DFT results

Crystal; Symmetry; Case; Functional; Remark; Result
BaPdAg2; R-3m; (11-20) face, 9.3 Å thick layer; r2SCAN; -; workfunction 3.3 eV
La4Te7; Cmm2; Br substituting for Te (5-fold site), 1 in 21; PBEsol; doubtful; ΔE_sub -0.5 eV